1. PdTeSe (P3m1), point defect H_i^0, cell size N_atoms = 27: WC DOS within ~0.4 eV of EF 0.425 states/eV per atom
2. Mg2Sc (P6_3/mmc), point defect Al_Mg, doped with 25% aluminum: PBEsol DOS within ~0.4 eV of EF 0.951 states/eV per atom
3. KBa2Nb3O9 (P-3m1), point defect V_Nb^0 (site 1 of 2), cell size N_atoms = 30: PBEsol (remark: doubtful) DOS within ~0.4 eV of EF 0.209 states/eV per atom
4. Se (Pm-3m): PBEsol DOS within ~0.4 eV of EF 0.504 states/eV per atom
5. Cu4BiP3S4 (Pm): PBE DOS within ~0.4 eV of EF 0.147 states/eV per atom
6. HfB2 (P-3m1), point defect N_i^0, cell size N_atoms = 54: LDA DOS within ~0.4 eV of EF 0.122 states/eV per atom
7. TaMo (Cmmm): PBE DOS within ~0.4 eV of EF 0.732 states/eV per atom
8. CoNi3Al4 (P4/mmm), point defect Pt_Ni (next to 8 Al and 6 Ni), 8.33% Pt-doped, under +1.5% (001) epitaxial strain: PBE DOS within ~0.4 eV of EF 0.518 states/eV per atom, electron spin polarization in an energy window around EF -10.32 %, cell spin magnetic moment 2.515 μ_B, largest single-site spin moment (m_max) 0.465 μ_B
9. Si3C2 (R-3m): r2SCAN+rVV10 DOS within ~0.4 eV of EF 0.135 states/eV per atom
10. CeAl2 (Fd-3m), neutral Ce vacancy, 24-atom cell: PBE DOS within ~0.4 eV of EF 1.722 states/eV per atom, electron spin polarization in an energy window around EF 47.85 %, largest single-site spin moment (m_max) 0.709 μ_B
11. ordered Sn0.4Si0.6 (Cm): PBEsol DOS within ~0.4 eV of EF 0.147 states/eV per atom
12. rock-salt TiN (Fm-3m), B substituting for N, 1 in 16: r2SCAN DOS within ~0.4 eV of EF 0.397 states/eV per atom